Computed values

r2SCAN+rVV10 gives ThCeO4 [R-3m, #166] a mean atomic volume of 13.9 Å³ per atom.
r²SCAN predicts that Ga2BaO4 [P21, #4] has a density of 5.12 g/cm³, an energy above the convex hull of competing phases of 7 meV/atom and an atomisation energy per atom of 5.17 eV per atom.
r²SCAN gives the (100) surface of NiLa4N [C2/m, #12] (non-spin-polarized) a surface energy of 0.70 J/m^2.
r2SCAN+rVV10 gives Al2K3As3 [F-43m, #216] a formation energy of -0.41 eV per atom.
r²SCAN predicts that the (100) surface of AgSc3N [Pm-3m, #221] has a surface energy of 1.31 J/m^2.
r2SCAN+rVV10 gives Bi3Tl3Ca2 [Pmmm, #47] a mean atomic volume of 29.4 Å³ per atom.
r2SCAN ΔSCF with a full core hole predicts that the F–Si–Si–Cl surface dimer has a Si 2p chemical shift for the right-hand atom of 0.74 eV.
VASP (PBEsol) predicts that ZnTe:Cu ([Cu] = 10^17.25 cm⁻³, growth temperature 600 °C, anion share 1) (remark: an upper limit) has a log₁₀(compensating charge density/cm⁻³) of 12.
HSE06 predicts that CaKSb [P4/nmm, #129] has a theoretical VBM–CBM gap of 2.20 eV.
r2SCAN+rVV10 gives Ca2ScNbSb2 [P-4m2] a theoretical VBM–CBM gap of 0.00 eV.
HSE06 gives Be3Te2Br2 [I-42d, #122] a theoretical minimum direct band gap of 3.68 eV.
r2SCAN+rVV10 gives the (100) surface of CuLiO2 [Cmme, #67] a surface energy of 0.66 J/m^2.
r²SCAN predicts that BiCaLi [Pnma, #62] has a density of 5.45 g/cm³, an energy above the convex hull of competing phases of -80 meV/atom and an atomisation energy per atom of 2.95 eV per atom.
r2SCAN+rVV10 gives AcCsTe2 [Fm-3m, #225] a net spin moment of 0.00 μB/atom.
r2SCAN+rVV10 predicts that Al2BeCdSe5 [P1, #1] has a formation energy of -0.92 eV per atom.
r²SCAN gives Al12Os [Im-3, #204] a density of 4.10 g/cm³, an energy above the convex hull of competing phases of 8 meV/atom, an atomisation energy per atom of 4.10 eV per atom and a Fermi-level density of states of 0.25 per eV per atom.
r²SCAN predicts that Mo5Ti2S13 [P63/m, #176] has a mean atomic volume of 18.0 Å³ per atom.
r²SCAN gives Fe2ThGe2 [I4/mmm, #139] a density of 9.21 g/cm³, an energy above the convex hull of competing phases of -7 meV/atom, an atomisation energy per atom of 5.03 eV per atom and a Fermi-level density of states of 0.36 per eV per atom.
LDA gives Nb3Ti2Ge3 [P3, #143] a density of 7.73 g/cm³ and a Fermi-level density of states of 0.79 per eV per atom.
HSE06 gives AlYO3 [Pnma, #62] a theoretical minimum direct band gap of 7.36 eV.
band alignment in G0W0 (on r2SCAN's bands) predicts that the (01-12) surface of SnInF3 [R-3, #148] (against: Si) has a quasiparticle ionisation energy (IE) from G_0W_0 of 6.87 eV, an electron affinity χ at the G_0W_0 level of 2.36 eV, a CBO vs Si (G0W0, most stable face) of 2.26 eV, a G0W0 hole injection barrier from silicon at the most stable surface of 0.93 eV and a G0W0 min(CBO, VBO) vs. Si of 0.93 eV.
r2SCAN+rVV10 predicts that cubic WMgPb2O6 has a net spin moment of 0.00 μB/atom.
r²SCAN predicts that Cd2Hg2Np [C2/m, #12] has a formation energy of -0.17 eV per atom.
r2SCAN energies of spin-polarised determinants predicts that the singly negative NV centre with back-site carbon in zinc-blende SiC subjected to a lattice strain of (−1.3, −2, 0) percent has a singlet energy relative to the triplet of 0.12 eV.